Calculated properties

K3H2GeNO3 (space group P-1, No. 2), Ga_Ge center, 1 of 4 replaced by r²SCAN => net spin moment of the cell 1 μB, largest spin moment on one atom 0.469 μB